{"compound": "ZnTe", "space_group": "P6422", "method": "DD-RSH-CAM with spin-orbit coupling", "calculated excess of the least direct gap over the band gap by DD-RSH-CAM [eV]": 0.02}
{"compound": "Pb2ZrTiO6", "space_group": "R3m", "method": "DD-RSH-CAM with spin-orbit coupling", "calculated excess of the least direct gap over the band gap by DD-RSH-CAM [eV]": 0.00}
{"compound": "ZnGa2GeN4", "space_group": "P-42m", "method": "DD-RSH-CAM with spin-orbit coupling", "calculated excess of the least direct gap over the band gap by DD-RSH-CAM [eV]": 0.00}
{"compound": "Na2CuAsS4", "space_group": "I-4", "method": "DD-RSH-CAM with spin-orbit coupling", "calculated excess of the least direct gap over the band gap by DD-RSH-CAM [eV]": 0.00}
{"compound": "c-BAs", "method": "DD-RSH-CAM with spin-orbit coupling", "calculated excess of the least direct gap over the band gap by DD-RSH-CAM [eV]": 2.23}
{"compound": "LiAgBeSiTe4", "space_group": "I-4", "method": "DD-RSH-CAM with spin-orbit coupling", "calculated excess of the least direct gap over the band gap by DD-RSH-CAM [eV]": 0.21}
{"compound": "Zn3TeS2", "space_group": "Cmc21", "method": "DD-RSH-CAM with spin-orbit coupling", "calculated excess of the least direct gap over the band gap by DD-RSH-CAM [eV]": 0.00}
{"compound": "α-NaAlO2", "method": "DD-RSH-CAM", "calculated excess of the least direct gap over the band gap by DD-RSH-CAM [eV]": 0.00}
{"compound": "BeAl2GeN4", "space_group": "I-42m", "method": "DD-RSH-CAM with spin-orbit coupling", "calculated excess of the least direct gap over the band gap by DD-RSH-CAM [eV]": 0.00}
{"compound": "Rb3Ca2VMo2O12", "space_group": "Cc", "method": "DD-RSH-CAM with spin-orbit coupling", "calculated excess of the least direct gap over the band gap by DD-RSH-CAM [eV]": 0.01}
{"compound": "AlTi3Si3O12N", "space_group": "R3", "method": "DD-RSH-CAM", "calculated excess of the least direct gap over the band gap by DD-RSH-CAM [eV]": 0.00}
{"compound": "diopside (CaMgSi2O6)", "method": "DD-RSH-CAM", "calculated excess of the least direct gap over the band gap by DD-RSH-CAM [eV]": 0.00}
{"compound": "RbSb3Se5", "space_group": "P21/c", "method": "DD-RSH-CAM with spin-orbit coupling", "calculated excess of the least direct gap over the band gap by DD-RSH-CAM [eV]": 0.04}
{"compound": "ZnBeO2", "space_group": "I-42d", "method": "DD-RSH-CAM with spin-orbit coupling", "calculated excess of the least direct gap over the band gap by DD-RSH-CAM [eV]": 0.00}
{"compound": "MgBe2N2", "space_group": "P-3m1", "method": "DD-RSH-CAM", "calculated excess of the least direct gap over the band gap by DD-RSH-CAM [eV]": 1.05}
{"compound": "wurtzite BeTe", "space_group": "P63mc", "method": "DD-RSH-CAM with spin-orbit coupling", "calculated excess of the least direct gap over the band gap by DD-RSH-CAM [eV]": 0.65}